According to RPBE//r2SCAN+rVV10, the ligand transfer F* + Ga(NMe2)3 → NMe2* + GaF(NMe2)2, which hands NMe2 to a top In atom (originally bonded to 3 O and 3 F) on F-covered bixbyite In2O3(111) with 3.4 F atoms per nm² (lateral cell area of 1.78 nm²) (remark: not checked against measurements; its electronic state is in doubt; the product has a lower form) has a reaction energy (from the separated reactants to the separated products) of 1.39 eV and a desorption energy of the gaseous product of 0.18 eV. At the r2SCAN+rVV10//rev-vdW-DF2 level, CH3CCH* dissociation to CH2CCH* + H* at the (100) surface of iridium (remark: not checked against measurements) shows a reaction energy (each species adsorbed separately) of -0.28 eV. According to r2SCAN+rVV10//rev-vdW-DF2, the reaction Zr(CH3CH(CH2)CH3)F3* + H* → ZrF3* + CH3CH(CH3)CH3* on Al-terminated D023-ZrAl3(110) (remark: this method puts whole depositions too far uphill) has a reaction energy (each species adsorbed separately) of 0.47 eV. At the optB88-vdW//rev-vdW-DF2 level, the reaction Zr(MeCp)2* → Zr(cyclo[C(CH2)CHCHCHCH])(MeCp)* + H* on Si-terminated ZrSi2(021) (axes c < a < b) (remark: this method puts whole depositions too far uphill) shows a reaction energy (each species adsorbed separately) of -0.27 eV. According to HSE06-D3(BJ)//r2SCAN+rVV10, the etch step (*Si)3CH + NF2(g) → (*Si)3C• + NHF2(g) (NF2• taking H) on (000-1) face of 4H-SiC with one hydrogen atom bonded to every surface carbon atom (periodic slab with a lateral area of 0.98 nm²) (remark: not checked against measurements; on the hexagonally stacked one of this polytype's two terraces; the product is barely a minimum) has a reaction energy (from the separated reactants to the adsorbed products, before desorption) of 0.70 eV and a desorption energy of the gaseous product of 0.44 eV. At the r2SCAN on r2SCAN+rVV10 geometries level, the reaction Y-O + NH3 → Y-NH2 + H-O of one molecule with one Y-O bond in non-crystalline Y2O3 (low-product bond of 2.33 Å, the attacked Y in 7-fold O coordination, the leaving O in 4-fold Y coordination at 103°, 132° and 139° to the bond) (remark: the same calculation in r2SCAN+rVV10 missed its lab check on reaction energies; a learned potential made the glass; other bonds change too; the search is unsure in glasses with a metal; includes a lasting rearrangement of the glass) shows a reaction energy (from the free gas and the empty glass, negative if favourable) of -0.32 eV. At the RPBE//rev-vdW-DF2 level, Al(iPr-amd)I2* -> AlI2* + iPr-amd* on the Al-terminated (10-11) surface of Ni2Al3 (iPr-amd: N,N'-diisopropylacetamidinate) (remark: this method puts whole depositions too far uphill) shows a reaction energy (each species adsorbed separately) of -1.24 eV. At the HSE06-D3(BJ)//r2SCAN+rVV10 level, the etch step (*Ge)(*GeH)GeF2 + F(g) → (*GeH)GeF3 + *Ge• (F• breaking the Ge-Ge back bond; once the site has reacted with 1 HF) on Ge(110) terminated with one H per outermost Ge atom (lateral cell area of 1.36 nm²) (remark: not checked against measurements) shows a reaction energy (from the separated reactants to the product) of -3.35 eV. At the rev-vdW-DF2//r2SCAN+rVV10 level, the etch step *Zr + *NH2 + HBr(g) → *Zr-Br + NH3(g) (HBr turning NH2 into NH3; once the site has reacted with 2 HBr) on (100)-oriented ZrN with a clean surface (lateral cell area of 1.36 nm²) (remark: not checked against measurements; other bonds change too) shows a reaction energy (from the separated reactants to the separated products) of -1.37 eV. At the HSE06-D3(BJ)//r2SCAN+rVV10 with a ωB97M-V cluster correction level, the reaction O-ZrI3* + H2O → O-ZrI2(OH)* + HI (co-reactant's ligand exchange; following O-H* + ZrI4 → O-ZrI3* + HI; the grafted Zr is bonded to one O and one OH of the surface) on hydroxylated α-cristobalite SiO2(101) (single silanols, 4.9 OH/nm²) (periodic cell with a 1.63 nm² cross section) (remark: not checked against measurements) shows a reaction energy (from the separated reactants to the separated products) of 0.17 eV, a reaction energy (from the separated reactants to the adsorbed products, before desorption) of -0.33 eV and a desorption energy of the gaseous product of 0.50 eV. According to RPBE//rev-vdW-DF2, H elimination from adsorbed SiH3Cl to adsorbed SiH2Cl on Si-terminated PtSi(011) (lattice axes b < a < c) carrying 5.1 F/nm² (simulation cell of 1.58 nm² in the surface plane) (remark: not checked against measurements; the surface itself rearranges; the layer rearranges into a higher form than its reference, and a lower one may exist; the products may have a lower form, or attract) has a reaction energy (each species adsorbed separately) of 0.91 eV. At the rev-vdW-DF2 on r2SCAN+rVV10 geometries level, the reaction Hf-O + HBr → Hf-Br + H-O of one molecule with one Hf-O bond in amorphous Hf2Si2O5N2 (at one 2.24 Å bond picked for a low product, with the attacked Hf bonded to 6 O, and the leaving O to 1 Si and 2 Hf at angles of 98° and 142° to the bond) (remark: the same calculation in r2SCAN+rVV10 missed its lab check on reaction energies; a learned potential made the glass; other bonds change too; the search is unsure in glasses with a metal; the molecule splits at another bond first) shows a reaction energy (from the free gas and the empty glass, negative if favourable) of -0.90 eV. At the RPBE//rev-vdW-DF2 level, SiH3CH3* → SiH2CH3* + H* on Ni/Si-terminated NiSi(111) with 0.6 iPr-dad per nm² (1.54 nm² cell, iPr-dad: 1,4-diisopropyl-1,4-diazabutadiene) (remark: not checked against measurements; an adsorbed state may be short-lived) shows a reaction energy (each species adsorbed separately) of -1.08 eV. According to rev-vdW-DF2, SiH3Cl* scission to SiH3* + Cl* on Si-terminated Mo3Si (110) precovered by 8.9 Cl nm⁻² (simulation cell of 1.35 nm² in the surface plane) (remark: not checked against measurements; the layer rearranges into a higher form than its reference, and a lower one may exist) has a reaction energy (each species adsorbed separately) of 1.73 eV. At the RPBE//rev-vdW-DF2 level, the reaction Rh(MeCp)(chd)* + H* → Rh(chd)* + MeCpH* on Rh(211) (MeCpH: 1-methylcyclopentadiene, chd: 1,3-cyclohexadiene) (remark: this method puts whole depositions too far uphill; an adsorbate's ring lies on the surface, and has nearly left its metal) shows a reaction energy (each species adsorbed separately) of -2.14 eV. At the optB88-vdW//rev-vdW-DF2 level, bond cleavage in AlH(CH3)2* yielding AlH(CH3)* and CH3* on the Al-terminated θ-CuAl2(001) facet with a pre-existing I adlayer of 6.8 atoms per nm² (simulation cell of 1.46 nm² in the surface plane) (remark: this method puts whole depositions too far uphill; the surface itself rearranges; an adsorbed state may be short-lived) shows a reaction energy (each species adsorbed separately) of -0.04 eV.